Computed values

Within r²SCAN, Cd2YBiO4Br2 (Pm) (remark: doubtful: it includes the strain energy of another functional's geometry) is found to have a mixing energy relative to CdBiO₂Br and CdYO₂Br in the P21/m structure of 6.404 meV per atom.